Task: estimate the rev-vdW-DF2 with spin-orbit coupling result for multilayer MoSe2 with 4 layers in AbA–BcB–CbC–BaB registry (site letters run upward through the stack, cations lowercase and anions uppercase) (remark: not checked against measurements).
Answer: share of the conduction band minimum on layer 1 from the bottom 22 %, share of the conduction band minimum on layer 2 from the bottom 40 %, share of the conduction band minimum on layer 3 from the bottom 30 % and share of the conduction band minimum on layer 4 from the bottom 8 %

Q: What does HSE06 on r2SCAN+rVV10 geometries give for 4L MoS2 (AbA/BcB/CbC/BcB) (site letters run upward through the stack, cations lowercase and anions uppercase) (remark: not checked against measurements)?
A: The share of the conduction band minimum on layer 1 from the bottom is 100 %, the share of the conduction band minimum on layer 2 from the bottom is 0.00 %, the share of the conduction band minimum on layer 3 from the bottom is 0.00 % and the share of the conduction band minimum on layer 4 from the bottom is 0.00 %.

Task: estimate the r2SCAN+rVV10 result for a 4-layer stack of BN in Ab Bc Ca Ac stacking (site letters run upward through the stack, cations lowercase and anions uppercase) (remark: not checked against measurements).
Answer: share of the conduction band minimum on layer 1 from the bottom 5 %, share of the conduction band minimum on layer 2 from the bottom 23 %, share of the conduction band minimum on layer 3 from the bottom 47 % and share of the conduction band minimum on layer 4 from the bottom 25 %

Q: What does HSE06 on r2SCAN+rVV10 geometries give for a 4-layer WS2 homostructure with AbA CaC AbA BaB interlayer registry (site letters run upward through the stack, cations lowercase and anions uppercase) (remark: not checked against measurements)?
A: The share of the conduction band minimum on layer 1 from the bottom is 0.00 %, the share of the conduction band minimum on layer 2 from the bottom is 100 %, the share of the conduction band minimum on layer 3 from the bottom is 0.00 % and the share of the conduction band minimum on layer 4 from the bottom is 0.00 %.

Task: estimate the r2SCAN+rVV10 result for a 4-layer stack of H-MoTe2 in AbA CaC AcA CaC stacking (site letters run upward through the stack, cations lowercase and anions uppercase) (remark: not checked against measurements).
Answer: share of the conduction band minimum on layer 1 from the bottom 7 %, share of the conduction band minimum on layer 2 from the bottom 33 %, share of the conduction band minimum on layer 3 from the bottom 42 % and share of the conduction band minimum on layer 4 from the bottom 18 %

Q: What does rev-vdW-DF2 with spin-orbit coupling give for a 4-layer stack of InSe in AbbA BccB CaaC BccB stacking (site letters run upward through the stack, cations lowercase and anions uppercase) (remark: not checked against measurements)?
A: The share of the conduction band minimum on layer 1 from the bottom is 22 %, the share of the conduction band minimum on layer 2 from the bottom is 27 %, the share of the conduction band minimum on layer 3 from the bottom is 28 % and the share of the conduction band minimum on layer 4 from the bottom is 23 %.

Q: What does rev-vdW-DF2 with spin-orbit coupling give for a 4-layer WSe2 structure ordered AbA, BaB, AbA, BaB from bottom to top (site letters run upward through the stack, cations lowercase and anions uppercase) (remark: not checked against measurements)?
A: The share of the conduction band minimum on layer 1 from the bottom is 14 %, the share of the conduction band minimum on layer 2 from the bottom is 36 %, the share of the conduction band minimum on layer 3 from the bottom is 36 % and the share of the conduction band minimum on layer 4 from the bottom is 14 %.

Q: What does rev-vdW-DF2 with spin-orbit coupling give for a 4-layer stack of WSi2N4 in AbBcBbA BcCaCcB CaAbAaC AbBcBbA stacking (site letters run upward through the stack, cations lowercase and anions uppercase) (remark: not checked against measurements)?
A: The share of the conduction band minimum on layer 1 from the bottom is 0.00 %, the share of the conduction band minimum on layer 2 from the bottom is 0.00 %, the share of the conduction band minimum on layer 3 from the bottom is 0.00 % and the share of the conduction band minimum on layer 4 from the bottom is 100 %.